{"compound": "reaction Ru(acac)* → Ru(CH3C(O)CC(CH3)O)* + H* on Ru/Si-terminated CsCl-type RuSi(110)", "system": "acac: acetylacetonate", "method": "harmonic transition-state theory on optB88-vdW//rev-vdW-DF2", "remark": "the same calculation in rev-vdW-DF2 missed its lab check on barriers; the barrier may be too low, as DFT didn't follow the whole path", "200 °C forward rate constant, log10(k/s⁻¹)": 2.8, "300 °C forward rate constant, log10(k/s⁻¹)": 4.4, "400 °C forward rate constant, log10(k/s⁻¹)": 5.6, "lg(k_rev/s⁻¹) at 300 °C, site-normalised, unit coverages": 6.4}
{"compound": "c-[C(CHC)CCHCHCH]* → CCHCHCHCCHC* on Rh(211)", "method": "harmonic transition-state theory on rev-vdW-DF2", "remark": "this method missed its lab check on barriers", "200 °C forward rate constant, log10(k/s⁻¹)": 3.7, "300 °C forward rate constant, log10(k/s⁻¹)": 5.4, "400 °C forward rate constant, log10(k/s⁻¹)": 6.6, "log10(k_rev/s⁻¹) at 300 °C": 3.2}
{"compound": "CH2CHCHC* dissociation to CHCHCHC* + H* at the (211) surface of iridium", "method": "harmonic transition-state theory on RPBE//rev-vdW-DF2", "200 °C forward rate constant, log10(k/s⁻¹)": 8.4, "300 °C forward rate constant, log10(k/s⁻¹)": 9.2, "400 °C forward rate constant, log10(k/s⁻¹)": 9.7, "lg(k_rev/s⁻¹) at 300 °C, site-normalised, unit coverages": 6.1}
{"compound": "reaction Mo(C6H6)(CO)3* → Mo(cyclo[CCHCHCHCHCH])(CO)3* + H* on Mo(110) precovered with 11.4 O per nm²", "system": "periodic surface cell of 1.75 square nanometres", "method": "harmonic transition-state theory on rev-vdW-DF2", "remark": "this method missed its lab check on clean surfaces' barriers; the layer rearranges into a higher form than its reference, and a lower one may exist; the layer has a lower arrangement that the search missed", "200 °C forward rate constant, log10(k/s⁻¹)": -4.9, "300 °C forward rate constant, log10(k/s⁻¹)": -1.7, "400 °C forward rate constant, log10(k/s⁻¹)": 0.6}
{"compound": "the reaction cyclo[CH2CH2CH2CH2CH]* → cyclo[CH2CH2CH2CHCH]* + H* on Si-terminated PtSi(011) (axes b < a < c)", "method": "harmonic transition-state theory on r²SCAN+rVV10//rev-vdW-DF2", "remark": "the same calculation in rev-vdW-DF2 missed its lab check on barriers", "200 °C forward rate constant, log10(k/s⁻¹)": 1.2, "300 °C forward rate constant, log10(k/s⁻¹)": 3.3, "400 °C forward rate constant, log10(k/s⁻¹)": 4.7, "lg(k_rev/s⁻¹) at 300 °C, site-normalised, unit coverages": -0.5}
{"compound": "splitting of surface-bound CH3C(CH)(CH2)NH2 into surface-bound CH3C(C)(CH2)NH2 and one hydrogen adatom on the (001) face of beta-Mo2N terminated by molybdenum and nitrogen", "method": "harmonic transition-state theory on optB88-vdW//rev-vdW-DF2", "remark": "the same calculation in rev-vdW-DF2 missed its lab check on barriers", "200 °C forward rate constant, log10(k/s⁻¹)": 10.1, "300 °C forward rate constant, log10(k/s⁻¹)": 10.7, "400 °C forward rate constant, log10(k/s⁻¹)": 11.0, "lg(k_rev/s⁻¹) at 300 °C, site-normalised, unit coverages": 7.9}
{"compound": "reaction of adsorbed CoCl2 with adsorbed Si(CH3)3 to form adsorbed CoCl and SiCl(CH3)3 on Co(0001)", "method": "harmonic transition-state theory on optB88-vdW//rev-vdW-DF2", "remark": "the same calculation in rev-vdW-DF2 missed its lab check on barriers; the saddle is only one stage's, and another may be higher; DFT didn't follow the whole path", "200 °C forward rate constant per site at unit coverages, log10(k/s⁻¹)": -3.0, "300 °C forward rate constant per site at unit coverages, log10(k/s⁻¹)": -0.4, "400 °C forward rate constant per site at unit coverages, log10(k/s⁻¹)": 1.5, "lg(k_rev/s⁻¹) at 300 °C, site-normalised, unit coverages": 5.7}
{"compound": "Ru–F bond scission in RuF* to give Ru* and F* on I-modified Ru(0001) (5.9 I adatoms per nm²)", "system": "periodic surface cell of 1.02 square nanometres", "method": "harmonic transition-state theory on r²SCAN+rVV10//rev-vdW-DF2", "remark": "the same calculation in rev-vdW-DF2 missed its lab check on clean surfaces' barriers; the barrier may be too high, as the path starts above the reactants' lowest state", "200 °C forward rate constant, log10(k/s⁻¹)": 6.3, "300 °C forward rate constant, log10(k/s⁻¹)": 7.5, "400 °C forward rate constant, log10(k/s⁻¹)": 8.4, "lg(k_rev/s⁻¹) at 300 °C, site-normalised, unit coverages": 7.7}
{"compound": "elementary step SiFN(CH3)2* + * → N(CH3)2* + SiF* on Si-terminated TaSi2(10-12)", "method": "harmonic transition-state theory on optB88-vdW//rev-vdW-DF2", "remark": "the same calculation in rev-vdW-DF2 missed its lab check on barriers", "200 °C forward rate constant, log10(k/s⁻¹)": 9.6, "300 °C forward rate constant, log10(k/s⁻¹)": 10.2, "400 °C forward rate constant, log10(k/s⁻¹)": 10.7, "lg(k_rev/s⁻¹) at 300 °C, site-normalised, unit coverages": 8.7}
{"compound": "acetylacetonate detachment step on Al–Sc-terminated Al3Sc(111) (Al(N(CH3)2)2(acac)* → Al(N(CH3)2)2* + acac*)", "system": "acac: acetylacetonate", "method": "harmonic transition-state theory on RPBE//rev-vdW-DF2", "remark": "DFT didn't follow the whole path; the reactant is unbound in this method, so this means little", "200 °C forward rate constant, log10(k/s⁻¹)": 6.0, "300 °C forward rate constant, log10(k/s⁻¹)": 7.3, "400 °C forward rate constant, log10(k/s⁻¹)": 8.1}
{"compound": "the reaction CHNH2* → CNH2* + H* on Al-terminated Al3Ta(110)", "method": "harmonic transition-state theory on RPBE//rev-vdW-DF2", "200 °C forward rate constant, log10(k/s⁻¹)": 5.9, "300 °C forward rate constant, log10(k/s⁻¹)": 7.2, "400 °C forward rate constant, log10(k/s⁻¹)": 8.2, "lg(k_rev/s⁻¹) at 300 °C, site-normalised, unit coverages": 13.1}
{"compound": "reaction Al(CH3CH(CH2)CH3)(CH3CH(CH3)O)* → Al(CH3CH(CH2)CH3)* + CH3CH(CH3)O* on Al-terminated Al3Ti(110)", "method": "harmonic transition-state theory on r²SCAN+rVV10//rev-vdW-DF2", "remark": "the same calculation in rev-vdW-DF2 missed its lab check on barriers; the saddle has no imaginary mode on a rigid slab", "200 °C forward rate constant, log10(k/s⁻¹)": 4.0, "300 °C forward rate constant, log10(k/s⁻¹)": 5.4, "400 °C forward rate constant, log10(k/s⁻¹)": 6.5, "lg(k_rev/s⁻¹) at 300 °C, site-normalised, unit coverages": 8.4}
{"compound": "C2H4* → 2 CH2* on Si-terminated NbSi2(10-12)", "method": "harmonic transition-state theory on rev-vdW-DF2", "remark": "this method missed its lab check on barriers", "200 °C forward rate constant, log10(k/s⁻¹)": 3.8, "300 °C forward rate constant, log10(k/s⁻¹)": 5.4, "400 °C forward rate constant, log10(k/s⁻¹)": 6.6, "lg(k_rev/s⁻¹) at 300 °C, site-normalised, unit coverages": 1.9, "log10 of the reaction probability per incident gas molecule at 300 °C": -2.0}
{"compound": "the reaction SiCl2F* → SiCl2* + F* on Si-terminated C54-TiSi2(111)", "method": "harmonic transition-state theory on rev-vdW-DF2", "remark": "this method missed its lab check on barriers", "200 °C forward rate constant, log10(k/s⁻¹)": 8.1, "300 °C forward rate constant, log10(k/s⁻¹)": 8.9, "400 °C forward rate constant, log10(k/s⁻¹)": 9.4, "lg(k_rev/s⁻¹) at 300 °C, site-normalised, unit coverages": 11.2}
{"compound": "surface reaction AlCl2I* → AlCl2* + I* on the Al-terminated γ-TiAl(110) surface", "method": "harmonic transition-state theory on optB88-vdW//rev-vdW-DF2", "remark": "the same calculation in rev-vdW-DF2 missed its lab check on barriers; the saddle is mainly another motion than the bond's breaking", "200 °C forward rate constant, log10(k/s⁻¹)": 11.5, "300 °C forward rate constant, log10(k/s⁻¹)": 11.6, "400 °C forward rate constant, log10(k/s⁻¹)": 11.8, "lg(k_rev/s⁻¹) at 300 °C, site-normalised, unit coverages": 11.3, "log10 of the reaction probability per incident gas molecule at 300 °C": 0.0}
{"compound": "decomposition of adsorbed CHOH to adsorbed CH and adsorbed OH on Co/Si-terminated CoSi(100)", "method": "harmonic transition-state theory on rev-vdW-DF2", "remark": "this method missed its lab check on barriers", "200 °C forward rate constant, log10(k/s⁻¹)": 5.1, "300 °C forward rate constant, log10(k/s⁻¹)": 6.4, "400 °C forward rate constant, log10(k/s⁻¹)": 7.4, "lg(k_rev/s⁻¹) at 300 °C, site-normalised, unit coverages": -2.6}